DFT results

| Compound | Case | Theory | Remark | Result |
|---|---|---|---|---|
| methylated amorphous SiO2 (a model of SiOCH), with 2.8 Si-CH3 and 1.4 OH per nm², carrying the product of O-H* + Ru(cymene)(chd) → O-Ru(cymene)(chd·H)* | reaction Ru(cymene)(chd·H)* + H2 → Ru(chd·H)(H2)* + cymene (with further changes of bonds), 1.45 nm² cell | HSE06-D3(BJ)//r2SCAN+rVV10 | not checked against measurements; a lower path may exist; one patch of a glass that a learned potential made; the slab may have a lower form | activation barrier (from the adsorbed state) 1.35 eV; transition-state energy (relative to the separated reactants) 1.26 eV |
| amorphous WO3 with 4.1 OH per nm² (a model of tungsten's native oxide) | reaction O-H* + MoO2Br2 → O-MoOBr2(OH)*, 1.46 nm² cell | rev-vdW-DF2//r2SCAN+rVV10 | r2SCAN+rVV10 missed its lab check on barriers; a lower path may exist; one patch of a glass that a learned potential made | activation barrier (from the adsorbed state) 0.58 eV; transition-state energy (relative to the separated reactants) -0.01 eV |
| otherwise uncovered silicon (001) surface with 2×1 periodicity | reaction H* + H* → H2(g) (recombinative desorption) at neighbouring atoms of two dimers in one row (Si-H and C-H), 2.36 nm² surface cell | RPBE//r2SCAN+rVV10 | r2SCAN+rVV10 missed its lab check on barriers; a state with two lone dangling bonds may have a lower, spin-polarized form | activation barrier 2.52 eV; reverse barrier (from the adsorbed products) 0.99 eV |
| H-terminated Si(001)-(2×1) except at the reaction site | reaction GeCl4(g) → GeCl3* + Cl* (dissociative adsorption; GeCl3 goes to the Si atom and Cl to the Ge atom) at neighbouring atoms of two dimers in one row (bare Si and bare Ge), 2.36 nm² surface cell | HSE06-D3(BJ)//r2SCAN+rVV10 | r2SCAN+rVV10 missed its lab check on barriers; a lower path may exist | activation barrier (from the adsorbed state) 0.23 eV; transition-state energy (relative to the separated reactants) -0.32 eV; reverse barrier 2.77 eV; overall barrier (largest rise from any state to a later one) 0.23 eV |
| otherwise clean (001) surface of GaAs in the β2(2×4) structure | reaction C2H5* → H* + C2H4(g) (β-hydride elimination; the group's β H atom goes to a surface Ga atom that is bonded to its site) at the two atoms of one dimer (As-C2H5 and bare As), top-dimer site, 2.55 nm² simulation cell | HSE06-D3(BJ)//r2SCAN+rVV10 | not checked against measurements; the saddle covers only part of the step | activation barrier 1.70 eV; reverse barrier (from an intermediate) 0.47 eV |
| (2×1)-reconstructed Si(100) carrying one Cl on every dimer atom | etch step (*Si)SiCl3 + *Si-Cl → *Si-*Si + SiCl4(g), where the two that stay were already bonded before the step (SiCl4 leaving, with a neighbour's Cl; once the site has reacted with 2 HCl), 1.18 nm² surface cell | HSE06-D3(BJ)//r2SCAN+rVV10 with a CCSD(T) cluster correction | r2SCAN+rVV10 missed its lab check on barriers; includes the strain of a crowded layer | activation barrier 1.68 eV; reverse barrier (from the adsorbed products) 0.94 eV |
| amorphous H12Si108 (a-Si:H, 10 at.% H) | reaction Si-H + H2O → Si-OH + H2 of one molecule with one Si-H bond, for the bond with the lowest-energy transition state found | rev-vdW-DF2 on r2SCAN+rVV10 geometries | barely checked against measurements; a learned potential made the glass; probably about 0.2 eV too low, to judge by coupled cluster on molecules | activation barrier (from the molecule's lowest state beside the bond) 1.54 eV |
| pristine Cu(111) | reaction Si(nPr)Cl3 → SiC3H7Cl2* + Cl* (Si(nPr)Cl3 = trichloro(propyl)silane), 0.88 nm² supercell | RPBE//r2SCAN+rVV10 | r2SCAN+rVV10 missed its lab check on barriers | activation barrier (from the adsorbed state) 1.31 eV; transition-state energy (relative to the separated reactants) 1.83 eV |
| fluorinated (-111)-oriented slab of monoclinic HfO2 with 18.3 × 10¹⁴ fluorine atoms per cm² | ligand transfer F* + HCOOH → HCOO* + HF, which hands HCOO to a top Hf atom (originally bonded to 5 F and 3 O), 1.31 nm² surface cell | rev-vdW-DF2//r2SCAN+rVV10 | r2SCAN+rVV10 missed its lab check on barriers; the saddle may be that of another motion; the starting site has a lower form; the surface is metastable, as it has a lower form | activation barrier (from the adsorbed state) 1.38 eV; transition-state energy (relative to the separated reactants) 0.34 eV; reverse barrier (from the adsorbed products) 0.09 eV |
| fluorine-passivated β-Ga2O3(010) with 11.6 fluorine atoms per nm² | ligand transfer F* + SnCl4 → Cl* + SnFCl3, which hands Cl to a top Ga atom (originally bonded to 3 F and 2 O), 1.37 nm² surface cell | r2SCAN+rVV10 | this method missed its lab check on barriers; a higher saddle may lie on the way; a lower path may exist; the barrier may be largely the molecule's release from another site; the surface is metastable, as it has a lower form | activation barrier (from the adsorbed state) 0.62 eV; transition-state energy (relative to the separated reactants) -0.83 eV; reverse barrier (from the adsorbed products) 0.76 eV; overall barrier (largest rise from any state to a later one, desorption included) 1.53 eV |
| clean (001) surface of C54-TiSi2 | reaction [C5H4N]* + MoO2Cl2 → Cl* + [C5H4N]MoO2Cl* at a full inhibitor layer of pyridine (bound by pyridine → C5H4N* + H*; 3.8 per nm²), 1.57 nm² supercell | rev-vdW-DF2//r2SCAN+rVV10 | not checked against measurements; from a constrained structure, not a true saddle; the adsorbed precursor is ionized, so this holds only at about one per cell; the slab has a lower form | activation barrier (from the adsorbed state) 1.07 eV |
| β-Si3N4(0001) with mixed NH2 (6.0 per nm²) and NH (6.0 per nm²) termination | reaction N-H* + N-SiH2I* → (N)2SiH2* + HI (later ligand exchange; following N-H* + SiH2I2 → N-SiH2I* + HI; the grafted Si is bonded to one NH of the surface), 1.50 nm² surface cell | HSE06-D3(BJ)//r2SCAN+rVV10 | r2SCAN+rVV10 missed its lab check on barriers | activation barrier 0.66 eV; reverse barrier (from the adsorbed products) 0.73 eV; overall barrier (largest rise from any state to a later one, desorption included) 1.19 eV |
| clean InP(001)-2×4 with mixed dimers | reaction GaCl3(g) → GaCl2* + Cl* (dissociative adsorption; GaCl2 goes to the P atom and Cl to the In atom) at the two atoms of one dimer (bare In and bare P), 2.77 nm² cell | r2SCAN+rVV10 | this method missed its lab check on barriers; the saddle may be that of another motion | activation barrier (from the adsorbed state) 0.44 eV; transition-state energy (relative to the separated reactants) -1.67 eV; reverse barrier 0.00 eV; overall barrier (largest rise from any state to a later one) 0.44 eV |
| bare Ge(001)-2×1 surface | reaction Si2H6(g) → Si2H5* + H* (dissociative adsorption; Si2H5 goes to the Sn atom and H to the Ge atom) at neighbouring atoms of two dimers in one row (bare Ge and bare Sn), 2.56 nm² surface cell | HSE06-D3(BJ)//r2SCAN+rVV10 | r2SCAN+rVV10 missed its lab check on barriers | activation barrier (from the adsorbed state) 0.85 eV; transition-state energy (relative to the separated reactants) 0.10 eV; reverse barrier 1.34 eV; overall barrier (largest rise from any state to a later one) 0.85 eV |
| otherwise clean Si(001)-2×1 | reaction Cl* + H* → HCl(g) (recombinative desorption) at the two atoms of one dimer (Si-Cl and Sn-H), 2.36 nm² cell | HSE06-D3(BJ)//r2SCAN+rVV10 | r2SCAN+rVV10 missed its lab check on barriers | activation barrier 1.87 eV; reverse barrier (from the adsorbed products) 0.20 eV; overall barrier (largest rise from any state to a later one, desorption included) 2.04 eV |
| amorphous Al2O3 with 7.2 OH/nm² | reaction SiHCl3 → SiHCl2* + Cl*, 1.11 nm² supercell | HSE06-D3(BJ)//r2SCAN+rVV10 | r2SCAN+rVV10 missed its lab check on barriers; includes a surface proton's move; one patch of a glass that a learned potential made; other bonds change too; the slab has a lower form | activation barrier (from the adsorbed state) 0.24 eV |